Task: estimate the HSE06 result for zirconium on the zinc site (ZrZn) in rhombohedral ZnInGaO4 (indium gallium zinc oxide) (space group R3m, no. 160) (ordered cell, defect charge +2) (remark: its small supercell probably lowers the symmetry).
Answer: on-site force constant of Zr (softest direction) 28.4 eV/Å², on-site force constant of Zr (intermediate direction) 30.6 eV/Å² and on-site force constant of Zr (stiffest direction) 30.6 eV/Å²

Task: estimate the r2SCAN result for zirconium on the boron site (ZrB) in cubic boron phosphide (charge state +1, Zr relaxed off-center).
Answer: on-site force constant of Zr (softest direction) 10.6 eV/Å², on-site force constant of Zr (intermediate direction) 29.6 eV/Å² and on-site force constant of Zr (stiffest direction) 29.6 eV/Å²

Task: estimate the HSE06 result for Zr on C's site in 3C-SiC (space group F-43m) (neutral, Zr relaxed off the site, like an interstitial beside a vacancy) (remark: from a small supercell, whose images affect the defect strongly).
Answer: on-site force constant of Zr (softest direction) 15.3 eV/Å², on-site force constant of Zr (intermediate direction) 33.9 eV/Å² and on-site force constant of Zr (stiffest direction) 33.9 eV/Å²

Task: estimate the PBEsol result for Zr on Ge's site in zinc-blende GeSi (space group F-43m) (ordered model, neutral, Zr relaxed off the site) (remark: from a small supercell, whose images affect the defect strongly).
Answer: on-site force constant of Zr (softest direction) 6.3 eV/Å², on-site force constant of Zr (intermediate direction) 14.6 eV/Å² and on-site force constant of Zr (stiffest direction) 14.6 eV/Å²